When Cd5MgSe6 in P-3m1 is calculated with PBEsol, the V/N is 21.9 Å^3/atom.